Calculated properties

Formula; Space group; Method; Result
tetragonal Ga4GeS4; No. 82; r2SCAN; "m*e along the lightest axis 0.20 m₀; maximum directional electron effective mass 0.22 m₀; electron DOS mass 0.20 m₀; energy separation to the next conduction band at the CBM 2.20 eV; smallest splitting between the lowest and next conduction bands near the conduction band minimum 1.97 eV; mh* along the lightest direction 1.34 m₀"
monoclinic Cu2BaO2; No. 12; r2SCAN; "m*e along the lightest axis 0.14 m₀; maximum directional electron effective mass 1.01 m₀; electron DOS mass 0.31 m₀; energy separation to the next conduction band at the CBM 1.58 eV; smallest splitting between the lowest and next conduction bands near the conduction band minimum 1.49 eV; mh* along the lightest direction 0.23 m₀"
trigonal BiYAg2S4; No. 156; PBE; "m*e along the lightest axis 0.15 m₀; maximum directional electron effective mass 7.93 m₀; electron DOS mass 0.41 m₀; energy separation to the next conduction band at the CBM 1.47 eV; smallest splitting between the lowest and next conduction bands near the conduction band minimum 1.33 eV; mh* along the lightest direction 1.15 m₀"
rhombohedral In2MgGeO6; No. 146; r2SCAN; "m*e along the lightest axis 0.25 m₀; maximum directional electron effective mass 0.26 m₀; electron DOS mass 0.25 m₀; energy separation to the next conduction band at the CBM 3.70 eV; smallest splitting between the lowest and next conduction bands near the conduction band minimum 3.61 eV; mh* along the lightest direction 2.95 m₀"
NaTl2ScCl6; Fm-3m; r2SCAN; "m*e along the lightest axis 3.819 m₀; maximum directional electron effective mass 3.819 m₀; electron DOS mass 8.415 m₀; energy separation to the next conduction band at the CBM 0.00 eV; mh* along the lightest direction 2.064 m₀; effective hole mass mh* along the direction of largest mass 2.064 m₀"
trigonal Ga2CdI2Br6; No. 147; r2SCAN; "m*e along the lightest axis 0.48 m₀; maximum directional electron effective mass 1.65 m₀; electron DOS mass 0.65 m₀; energy separation to the next conduction band at the CBM 1.04 eV; smallest splitting between the lowest and next conduction bands near the conduction band minimum 0.90 eV; mh* along the lightest direction 10.34 m₀"
orthorhombic ScSI; No. 59; r2SCAN; "m*e along the lightest axis 1.29 m₀; maximum directional electron effective mass 5.28 m₀; electron DOS mass 6.61 m₀; energy separation to the next conduction band at the CBM 0.02 eV; smallest splitting between the lowest and next conduction bands near the conduction band minimum 0.00 eV; mh* along the lightest direction 0.22 m₀"
monoclinic ZnSiSbAs; No. 9; r2SCAN; "m*e along the lightest axis 0.21 m₀; maximum directional electron effective mass 0.25 m₀; electron DOS mass 0.85 m₀; energy separation to the next conduction band at the CBM 0.00 eV; smallest splitting between the lowest and next conduction bands near the conduction band minimum 0.00 eV; magnitude of the exchange splitting of the conduction band edge 0.00 eV"
rhombohedral Mg4LiSb2As; No. 166; r2SCAN; "m*e along the lightest axis 0.28 m₀; maximum directional electron effective mass 0.40 m₀; electron DOS mass 1.09 m₀; energy separation to the next conduction band at the CBM 0.21 eV; smallest splitting between the lowest and next conduction bands near the conduction band minimum 0.10 eV; mh* along the lightest direction 0.60 m₀"
CuGa2Si2As5; C2; r2SCAN; "m*e along the lightest axis 0.14 m₀; maximum directional electron effective mass 0.27 m₀; electron DOS mass 0.72 m₀; energy separation to the next conduction band at the CBM 1.21 eV; smallest splitting between the lowest and next conduction bands near the conduction band minimum 0.42 eV; magnitude of the exchange splitting of the conduction band edge 0.00 eV"
hexagonal NaGeP; No. 186; PBE; "m*e along the lightest axis 0.24 m₀; maximum directional electron effective mass 0.44 m₀; electron DOS mass 0.94 m₀; energy separation to the next conduction band at the CBM 1.08 eV; smallest splitting between the lowest and next conduction bands near the conduction band minimum 0.90 eV; mh* along the lightest direction 0.18 m₀"
tetragonal MnNaSb; No. 129; r2SCAN; "m*e along the lightest axis 1.15 m₀; maximum directional electron effective mass 1.20 m₀; electron DOS mass 2.29 m₀; energy separation to the next conduction band at the CBM 0.00 eV; smallest splitting between the lowest and next conduction bands near the conduction band minimum 0.00 eV; mh* along the lightest direction 0.44 m₀"
trigonal lanthanum oxyselenide; No. 164; r2SCAN; "m*e along the lightest axis 0.95 m₀; maximum directional electron effective mass 1.13 m₀; electron DOS mass 1.58 m₀; energy separation to the next conduction band at the CBM 1.55 eV; smallest splitting between the lowest and next conduction bands near the conduction band minimum 1.34 eV; mh* along the lightest direction 0.86 m₀"
trigonal ordered BSe0.25S0.75; No. 156; r2SCAN; "m*e along the lightest axis 0.31 m₀; electron DOS mass 3.38 m₀; energy separation to the next conduction band at the CBM 0.34 eV; smallest splitting between the lowest and next conduction bands near the conduction band minimum 0.26 eV; mh* along the lightest direction 0.32 m₀; effective hole mass mh* along the direction of largest mass 2.29 m₀"
orthorhombic PdGeS3; No. 51; r2SCAN+rVV10; "m*e along the lightest axis 0.30 m₀; maximum directional electron effective mass 1.08 m₀; electron DOS mass 0.76 m₀; energy separation to the next conduction band at the CBM 0.76 eV; smallest splitting between the lowest and next conduction bands near the conduction band minimum 0.60 eV; magnitude of the exchange splitting of the conduction band edge 0.00 eV"
tetragonal Al2BaTe4; No. 97; r2SCAN+rVV10; "m*e along the lightest axis 0.31 m₀; maximum directional electron effective mass 0.34 m₀; electron DOS mass 0.32 m₀; energy separation to the next conduction band at the CBM 1.33 eV; smallest splitting between the lowest and next conduction bands near the conduction band minimum 1.25 eV; mh* along the lightest direction 0.43 m₀"